crystal; symmetry; system; method; remark; result
Fe3CoPt4; P4/mmm; (110) facet, 3.8-Å-thick slab; HISS; doubtful: the cells may be in different spin or electronic states, so their differences needn't come from the stated change; work function Φ 4.93 eV
CrMo2CN2; P-6m2; -; PBEsol; -; calculated energy band gap 0.00 eV
Sr2YCu3O6; -; slab model of the (101) surface, around 11 Å in thickness, indices relative to the ordered structure's axes, outermost Cu exchanged for Zn; HSE06; doubtful; work function Φ 3.22 eV
BaCaF2; R-3m; (10-10) facet, 3.8-Å-thick slab; r2SCAN; doubtful; work function Φ 2.52 eV
MnCoNi2; I4/mmm; -; PET-OMat-S (machine-learned potential); -; average volume per atom 11.3 Å3/atom
Mn2TiS4; C2/m; (010) facet, 4.9-Å-thick slab; HSE06; doubtful; VBM depth below vacuum 5.60 eV
RuIrS4; P21/c; -; revTPSS; -; near-Fermi-level density of states (DOS, window half-width ≈ 0.4 eV) 0.499 states/eV per atom
Cs2Zn3S4; Ibam; neutral V_Cs, 36-atom simulation cell, with respect to the elemental phases; SevenNet-l3i5 (machine-learned potential); -; defect formation energy 1.87 eV
ZrRhAs; P31m; neutral H interstitial, 27-atom cell; HSE06; -; near-Fermi-level density of states (DOS, window half-width ≈ 0.4 eV) 0.294 states/eV per atom
LaVNiP2; I-4m2; neutral Vac_P, 25-site supercell; r2SCAN; -; "near-Fermi-level density of states (DOS, window half-width ≈ 0.4 eV) 0.536 states/eV per atom; near-E_F spin polarization 22.47 %; total spin moment per cell 10.45 μ_B; max. atomic spin moment m_s 2.024 μ_B"
Ca2MgPt7P3; I-4m2; neutral V_Pt (site 4 of 4), 26-site supercell; HSE06; -; near-Fermi-level density of states (DOS, window half-width ≈ 0.4 eV) 0.313 states/eV per atom
SnPtTa4Te12; P-1; -; PET-OMat-S (machine-learned potential); doubtful: it includes the strain energy of another functional's geometry; ΔE_f -0.31 eV/atom
Ge4SSe3; Pc; -; r2SCAN+rVV10; -; "unit-cell edge length a 5.885 angstrom; unit-cell parameter b 10.86 angstrom; unit-cell parameter c 5.882 angstrom"
Pd2Sn2Te5Se3; P1; -; MS-B86bl; -; near-Fermi-level density of states (DOS, window half-width ≈ 0.4 eV) 0.495 states/eV per atom
lithium metagallate (LiGaO2); I-42d; neutral V_O, 32-atom simulation cell, with respect to the elemental phases; r2SCAN; -; defect formation energy 4.54 eV
T2-Ta5B2Si; I4/mcm; neutral V_Ta (4-fold site), 32-atom simulation cell, with respect to the elemental phases; r2SCAN-L; doubtful: it includes the strain energy of another functional's geometry; defect formation energy 2.65 eV
WMo3Fe8; P3m1; neutral V_Fe (site 1 of 4), 36-atom simulation cell, with respect to the elemental phases; PET-OMat-S (machine-learned potential); -; defect formation energy 1.99 eV
Fe6Ge2P; P-62m; (10-10) facet, 21.8-Å-thick slab; HSE06; -; calculated energy band gap 0.00 eV
Y2Ir3Ga; P63/mmc; -; PBEsol; -; incompressibility 180 GPa
Cs2AgGaCl6; Fm-3m; -; LDA; doubtful: it includes the strain energy of another functional's geometry; ΔE_f -1.58 eV/atom
Sn3CuO4; -; As_O (next to 1 Cu) in a sheet, x_As = 25%; PBEsol; -; near-Fermi-level density of states (DOS, window half-width ≈ 0.4 eV) 0.269 states/eV per atom
CaMgFe6O10; Amm2; -; PBEsol; doubtful; ΔE_f -1.55 eV/atom
In2PAs; P-6m2; -; r2SCAN; -; average volume per atom 22.2 Å3/atom
YHf5In8; Cm; middle dopant–dopant configuration; HSE06; doubtful: it includes the strain energy of another functional's geometry; pair binding energy (negative = bound) -0.193 eV
BaMg5Au2; Immm; (100) facet, 10.8-Å-thick slab; r2SCAN; -; work function Φ 3.26 eV
Rb2MgCdF6; Fm-3m; neutral V_Rb, 30-site supercell; HSE06; doubtful: the run may have ended in a false, metastable or unconverged electronic or spin state; "calculated largest spacing between adjacent energy levels near the Fermi level 6.888 eV; calculated energy gap between occupied and unoccupied states 0.000 eV; max. atomic spin moment m_s 0.111 μ_B"
Sc10Sb3As5Se2; Pm; -; r2SCAN+SOC; -; near-Fermi-level density of states (DOS, window half-width ≈ 0.4 eV) 0.284 states/eV per atom
Zr3RuFe2; P4/mmm; -; HISS; doubtful: the cells may be in different spin or electronic states, so their differences needn't come from the stated change; net magnetization 0.13 μ_B/atom
Ta3Sn; Pm-3n; Y substituting for Ta, 1 in 24; PBEsol; -; ΔE_sub 0.99 eV
CdSn6ZnO8; Pm; neutral V_O (site 6 of 8), 32-site supercell; r2SCAN+D3(BJ); -; near-Fermi-level density of states (DOS, window half-width ≈ 0.4 eV) 0.109 states/eV per atom
TaNb5As2P4; P1; W_Ta, 1/4 substitution; HSE06; doubtful: the cell isn't fully relaxed; ΔE_sub 1.27 eV
BaLa2Co; R3m; Ru_Co, 1/7 substitution; WC; -; near-Fermi-level density of states (DOS, window half-width ≈ 0.4 eV) 0.990 states/eV per atom